Calculated properties

Crystal, Symmetry, Case, Method, Result
1T-VSe2, -, "indium at the vanadium position (In_V), site fraction 1/9", PBEsol+DMFT, max. long-lived d moment (PM state) 0.770 μ_B; largest equal-time local magnetic moment of any d shell 2.027 μ_B
cubic perovskite BaNbO3, "Pm-3m, cubic", "lanthanum at the niobium position (LaNb), site fraction 1/7", PBEsol+DMFT, max. long-lived d moment (PM state) 0.169 μ_B; largest equal-time local magnetic moment of any d shell 1.462 μ_B
(10-10) Mn2AlO6 surface, "P-31m, trigonal", t_film = 8.1 Å, PBEsol+DMFT, max. long-lived d moment (PM state) 2.831 μ_B; largest equal-time local magnetic moment of any d shell 3.062 μ_B
La4HfZrRu2As4O4, "I-42m, tetragonal", -, PBEsol+DMFT, max. long-lived d moment (PM state) 0.250 μ_B; largest equal-time local magnetic moment of any d shell 1.538 μ_B; ratio of the quasiparticle effective mass to the band mass 1.210
Sr3InRhO6, "R-3c, rhombohedral", "nickel at the rhodium position (NiRh), site fraction 1/4", PBEsol+DMFT, max. long-lived d moment (PM state) 1.721 μ_B; largest equal-time local magnetic moment of any d shell 1.788 μ_B
Zr3VO, "Cmcm, orthorhombic", -, PBEsol+DMFT, max. long-lived d moment (PM state) 1.372 μ_B; largest equal-time local magnetic moment of any d shell 2.296 μ_B; ratio of the quasiparticle effective mass to the band mass 1.956
(110) TiCo8 surface, "I4/mmm, tetragonal", t_film = 10.5 Å, PBEsol+DMFT, max. long-lived d moment (PM state) 1.344 μ_B; largest equal-time local magnetic moment of any d shell 1.767 μ_B; ratio of the quasiparticle effective mass to the band mass 3.151
IrNi4, I4/m, "(101) surface, 9.0 Å film", PBEsol+DMFT, max. long-lived d moment (PM state) 0.425 μ_B; largest equal-time local magnetic moment of any d shell 1.065 μ_B; ratio of the quasiparticle effective mass to the band mass 1.816
Sc2Mn2Ga2C, C2/m, "(100) surface, 8.7 Å film", PBEsol+DMFT, max. long-lived d moment (PM state) 3.744 μ_B; largest equal-time local magnetic moment of any d shell 3.858 μ_B
2H delafossite CuAlO2, -, "rhodium at the copper position (RhCu), x_Rh = 5.56%", PBEsol+DMFT, max. long-lived d moment (PM state) 1.318 μ_B; largest equal-time local magnetic moment of any d shell 1.557 μ_B
MnFe6Pt2Ni, "P4mm, tetragonal", "chromium at the iron position (CrFe) (next to 8 Fe and 4 Ni), x_Cr = 16.7%", PBEsol+DMFT, max. long-lived d moment (PM state) 2.324 μ_B; largest equal-time local magnetic moment of any d shell 2.658 μ_B
(100) SrCuO2 surface, "Cmcm, orthorhombic", t_film = 3.6 Å, PBEsol+DMFT, max. long-lived d moment (PM state) 0.809 μ_B; largest equal-time local magnetic moment of any d shell 0.929 μ_B
(10-10) PdPtGe surface, "P63mc, hexagonal", t_film = 3.5 Å, PBEsol+DMFT, max. long-lived d moment (PM state) 0.021 μ_B; largest equal-time local magnetic moment of any d shell 0.743 μ_B; ratio of the quasiparticle effective mass to the band mass 1.021
PbMn2Cl6, P-31m, -, PBEsol+DMFT, max. long-lived d moment (PM state) 4.865 μ_B; largest equal-time local magnetic moment of any d shell 4.878 μ_B
Mn6ZnGeN2, "P4/mmm, tetragonal", "magnesium at the zinc position (MgZn), site fraction 1/4", PBEsol+DMFT, max. long-lived d moment (PM state) 3.173 μ_B; largest equal-time local magnetic moment of any d shell 3.414 μ_B
VPtGa, Cmcm, "neutral Pt-on-Ga antisite, 24-atom cell", PBEsol+DMFT, max. long-lived d moment (PM state) 1.489 μ_B; largest equal-time local magnetic moment of any d shell 2.343 μ_B
Cu3PS4, Pmn21, "Cr substituting for Cu (site 1 of 2), 16.7% Cr", PBEsol+DMFT, max. long-lived d moment (PM state) 4.688 μ_B; largest equal-time local magnetic moment of any d shell 4.722 μ_B
Zn2TiO4, "Fd-3m, cubic", -, PBEsol+DMFT, max. long-lived d moment (PM state) 0.012 μ_B; largest equal-time local magnetic moment of any d shell 1.201 μ_B
orthorhombic perovskite ZnGeO3, -, "copper at the germanium position (CuGe), site fraction 1/8", PBEsol+DMFT, max. long-lived d moment (PM state) 0.433 μ_B; largest equal-time local magnetic moment of any d shell 0.976 μ_B
Mo6SnPb, "Pm-3, cubic", -, PBEsol+DMFT, max. long-lived d moment (PM state) 0.098 μ_B; largest equal-time local magnetic moment of any d shell 1.776 μ_B; ratio of the quasiparticle effective mass to the band mass 1.126
Mo2V2S5Se3, Pm, "neutral Se-on-Mo antisite (next to 6 S), 24-atom cell", PBEsol+DMFT, max. long-lived d moment (PM state) 0.309 μ_B; largest equal-time local magnetic moment of any d shell 1.816 μ_B
VTeI, "P21/m, monoclinic", "2D sheet, 1-layer slab", PBEsol+DMFT, max. long-lived d moment (PM state) 2.248 μ_B; largest equal-time local magnetic moment of any d shell 2.664 μ_B
TiCu2Al, "Fm-3m, cubic", "ruthenium at the titanium position (RuTi), site fraction 1/8", PBEsol+DMFT, max. long-lived d moment (PM state) 0.291 μ_B; largest equal-time local magnetic moment of any d shell 1.666 μ_B
(100) Co3Ga surface, "I4/mmm, tetragonal", t_film = 5.4 Å, PBEsol+DMFT, max. long-lived d moment (PM state) 1.617 μ_B; largest equal-time local magnetic moment of any d shell 1.859 μ_B